DFT results

* NbGaF3 (space group Pm-3m, No. 221): SCAN density of electronic states g(E) within roughly 0.2 eV on either side of the Fermi level 1.301 states/eV per atom
* Ag3Au3Sn2 (space group R3m, No. 160), at the lattice parameters of Ag3Cu3Sn2: DFT (r2SCAN) density of electronic states g(E) within roughly 0.2 eV on either side of the Fermi level 0.232 states/eV per atom
* La2Pt4Al3Si (space group P-4m2): LAK density of electronic states g(E) within roughly 0.2 eV on either side of the Fermi level 0.516 states/eV per atom
* CoNi6Sb (space group P4/mmm, No. 123), biaxially strained by +0.5% in the (110) plane: DFT (PBEsol) density of electronic states g(E) within roughly 0.2 eV on either side of the Fermi level 1.284 states/eV per atom, electron spin polarization in an energy window around EF -71.31 %, max. atomic spin moment ms 1.835 μB, E_strain 0.560 meV/atom, mean in-plane stress σ∥ (positive = tensile) 1.692 GPa
* Ta7Ni (space group Im-3m), +1.5% biaxial strain in the (110) plane: r2SCAN+rVV10+SOC density of electronic states g(E) within roughly 0.2 eV on either side of the Fermi level 1.022 states/eV per atom
* ScNb4Fe5 (space group P4/mmm, No. 123), under uniaxial strain of +2.4% in the [100] direction: DFT (PBEsol) density of electronic states g(E) within roughly 0.2 eV on either side of the Fermi level 0.832 states/eV per atom, electron spin polarization in an energy window around EF 62.26 %, max. atomic spin moment ms 1.157 μB, E_strain 4.499 meV/atom, uniaxial stress (tension positive) 4.743 GPa
* MnPt7Si2 (space group I4/mmm, No. 139), -3% axial strain along [001] at fixed cross-section: SOGGA density of electronic states g(E) within roughly 0.2 eV on either side of the Fermi level 0.431 states/eV per atom, electron spin polarization in an energy window around EF 11.79 %, max. atomic spin moment ms 3.695 μB
* Cs2KVBr6 (space group Fm-3m, No. 225): MS2 (remark: doubtful: the average over energy may be far from the value at the Fermi level itself, and can even change the other way) density of electronic states g(E) within roughly 0.2 eV on either side of the Fermi level 0.785 states/eV per atom
* Re5Ni (space group P4/mmm): TM density of electronic states g(E) within roughly 0.2 eV on either side of the Fermi level 1.008 states/eV per atom
* MgTaIr2 (space group P4/mmm): PBEsol+SOC density of electronic states g(E) within roughly 0.2 eV on either side of the Fermi level 0.670 states/eV per atom, Fermi-surface average of vF 4.057 10⁵ m/s
* BaCoGa6 (space group P4/mmm, No. 123): DFT (r2SCAN) density of electronic states g(E) within roughly 0.2 eV on either side of the Fermi level 0.454 states/eV per atom
* WCu5 (space group Amm2, No. 38), biaxially strained by -3% in the (100) plane: DFT (r2SCAN) density of electronic states g(E) within roughly 0.2 eV on either side of the Fermi level 0.502 states/eV per atom, E_strain 28.32 meV/atom, mean in-plane stress σ∥ (positive = tensile) -12.70 GPa
* CuGePSe (space group R3m, No. 160), biaxially strained by +1.5% in the (10-10) plane: hybrid DFT (HSE06) density of electronic states g(E) within roughly 0.2 eV on either side of the Fermi level 0.045 states/eV per atom
* TiCo2P2 (space group I4/mmm), on the lattice of ZrCo2P2: optPBE-vdW density of electronic states g(E) within roughly 0.2 eV on either side of the Fermi level 0.647 states/eV per atom, electron spin polarization in an energy window around EF 10.84 %, max. atomic spin moment ms 0.502 μB, E_MCA (positive: easy axis, negative: easy plane) 0.018 meV/atom, magnetocrystalline anisotropy energy density (positive for an easy axis) 0.224 MJ/m³, mL (most magnetic element) 0.019 μB
* Zr3SiP (space group Cmcm, No. 63): DFT-LDA density of electronic states g(E) within roughly 0.2 eV on either side of the Fermi level 0.688 states/eV per atom
* Ta4Pd3Pt (space group Fmm2, No. 42): TPSS density of electronic states g(E) within roughly 0.2 eV on either side of the Fermi level 0.938 states/eV per atom
* Ti5Ir (space group Cmmm): vdW-DF density of electronic states g(E) within roughly 0.2 eV on either side of the Fermi level 1.672 states/eV per atom
* TiCo7 (space group Fm-3m, No. 225), biaxially strained by -2.25% in the (001) plane: DFT-LDA density of electronic states g(E) within roughly 0.2 eV on either side of the Fermi level 1.334 states/eV per atom, electron spin polarization in an energy window around EF -26.34 %, max. atomic spin moment ms 1.260 μB, E_strain 10.43 meV/atom, mean in-plane stress σ∥ (positive = tensile) -7.068 GPa
* Hf6NiAs2 (space group P-62m), on the lattice of Ti6NiAs2: DFT-LDA density of electronic states g(E) within roughly 0.2 eV on either side of the Fermi level 0.639 states/eV per atom
* ordered Sn0.5Ge0.5Si2C2 (space group Cm, No. 8): hybrid DFT (HSE06) density of electronic states g(E) within roughly 0.2 eV on either side of the Fermi level 0.058 states/eV per atom
* Ag2Tl (space group Cmcm): DFT-LDA density of electronic states g(E) within roughly 0.2 eV on either side of the Fermi level 0.275 states/eV per atom
* NbAl3 (space group Pm-3m, No. 221): MVS density of electronic states g(E) within roughly 0.2 eV on either side of the Fermi level 0.556 states/eV per atom, Fermi-surface average of vF 6.027 10⁵ m/s
* HfPd8 (space group I4/mmm, No. 139): MS-B86bl density of electronic states g(E) within roughly 0.2 eV on either side of the Fermi level 0.934 states/eV per atom
* PtNi6Cu (space group P4/mmm, No. 123): DFT (PBEsol) density of electronic states g(E) within roughly 0.2 eV on either side of the Fermi level 1.384 states/eV per atom, electron spin polarization in an energy window around EF -66.56 %, GH 98.36 GPa, Hill-averaged Young's modulus 257.8 GPa, elastic modulus C11 313.4 GPa, elastic modulus C12 180.5 GPa